Computed values

crystal & symmetry & functional & remark & result \\
\hline
orthorhombic Sc$_4$P$_2$SbAsO$_{16}$ & Immm & HSE & - & computed energy band gap 2.75 eV \\
CsAg2CdF5 & Immm & LDA (VWN) & doubtful & hole conductivity effective mass (directional harmonic mean) 2.472 mₑ \\